DFT results

[r2SCAN+rVV10 on r2SCAN geometries] Ni interstitial in a-AlN, averaged over the lowest-energy site in each cell (remark: not checked against measurements; a learned potential made the glass; charge or spin leaves the guest in some cells; inside a band): (3+/2+) CTL above the VBM = -0.52 eV
[DD-RSH-CAM + a hydrogenic model with r2SCAN's band mass] zinc-blende CdS [F-43m], Sc on Cd's site (remark: less sure for a partly filled d or f shell; this method missed its lab check): (1+/0) CTL above the VBM = 2.65 eV, (1+/0) CTL below the CBM = 0.03 eV
[dielectric-dependent range-separated hybrid r2SCAN] (Se_S–V_S) pair, both in one S plane, in free-standing trigonal-prismatic (2H) monolayer MoS₂ (remark: such values missed their lab check): (0/1-) CTL above the VBM = 2.05 eV, (0/1-) CTL below the CBM = 0.71 eV, position of the 0/-1 defect transition level relative to E_vac = -4.61 eV
[HISS] monoclinic hafnium(IV) oxide [#14], (Sn_Hf + Hᵢ) complex, overall spin moment 0 μB when the defect charge is +1, 1 μB when it is 0 (remark: one charge is never the lowest (negative U); this method missed its lab check): (1+/0) CTL above the VBM = 5.21 eV, (1+/0) CTL below the CBM = 1.37 eV